Simulation summary

[NbO(C3H2O4)(OH)2(H2O)]− in water, distorted octahedral, singlet, ligand bound by 2 carboxyl O; ligand, in any protonation state: malonate / B3LYP-D4/C-PCM with no outer waters / shortest Nb–O(carboxyl) bond length: 2.106 Å / longest bonded Nb–O(carboxy) distance: 2.112 Å / d(Nb–O_oxo): 1.733 Å / d(Nb–OH): 1.956 Å / Nb–O(H2O) bond length: 2.457 Å